InGaZnO4 with an amorphous structure, Ga atom (bonded to 4 O; 2.71 Å from the defect) at interstitial H (charge -1; as H on metal; nearest metals In at 1.8 Å, In at 2.0 Å, Ga at 2.7 Å, Zn at 2.7 Å and Zn at 3.0 Å)
functional: HSE06 on r2SCAN geometries
remark: such values missed their lab check; a learned potential made the glass; usually not the lowest form at this charge; includes a lasting rearrangement of the glass; the sign means little, as η is near 1
NQCC C_Q for Ga-71: 15.0 MHz